Within MS1, the (100) surface plane of In2Ga2AlN5 (C2) (11.1 Å slab) (remark: doubtful: it includes the strain energy of another functional's geometry) is found to have a surface energy σ of 2.34 J/m2.
Within GGA-PBEsol, Zn on the Ga site in chalcopyrite CuGaS2 (I-42d) (sublattice concentration 1/8) is found to have a calculated highest occupied to lowest unoccupied eigenvalue gap of 0.000 eV.
Within vdW-DF-cx, Sb on the P site (site 2 of 4) in In2GaP2As (Cm) (sublattice concentration 1/12) (remark: doubtful: it includes the strain energy of another functional's geometry) is found to have a substitution energy E_sub of 0.74 eV.
Within rVV10, a neutral S self-interstitial in Hf4TiS10 (P-3m1) (45-atom simulation cell, with respect to the elemental phases) is found to have an energy of formation of 1.39 eV.
Within AM05, Ba2V3O9 (P21) (remark: doubtful: it includes the strain energy of another functional's geometry) is found to have a ΔHf of -2.80 eV atom⁻¹.
Within r2SCAN+D3(BJ), Sr on the Ba site in BaH5O3Cl (P4/nmm) (sublattice concentration 1/4) is found to have a lattice parameter along the a axis of 4.460 Å, a lattice parameter c of 11.29 Å, an average distance from the impurity site to the 4 nearest atoms of 2.606 Å and a change in average atomic volume of -1.936 %.
Within HSEsol, P on the N site in Ga4NAs2Sb (I-4) (sublattice concentration 1/4) is found to have a calculated max. energy gap near EF of 0.298 eV and a calculated highest occupied to lowest unoccupied eigenvalue gap of 0.298 eV.
Within r²SCAN, Cu8LiZn5 (C2/m) is found to have a cell volume per atom of 12.2 Å³ per atom.
Fe substituting for Ni in Rb2Co2NiS4 (Fmmm) (1 in 4) was studied in r2SCAN+rVV10, where its net μ_spin per cell equals 10 μ_B and its highest spin magnetic moment among all atomic sites equals 2.173 μ_B.
The (110) surface plane of Ni2AgCu5 (Pmm2) (6.2 Å slab) was studied in r²SCAN, where its mean density of states in a window of roughly ±0.2 eV centred on EF equals 0.551 states/eV per atom.
A neutral Hf antisite on the Te site (site 4 of 4) in Hf3TiSe4Te4 (P3m1) (supercell of 36 atoms) was studied in BEEF-vdW, where its mean density of states in a window of roughly ±0.4 eV centred on EF equals 0.491 states/eV per atom.
Within PET-MAD-S 1.6 (machine-learned potential), ScSn3 (P63/mmc) is found to have a cell volume per atom of 24.3 Å³ per atom.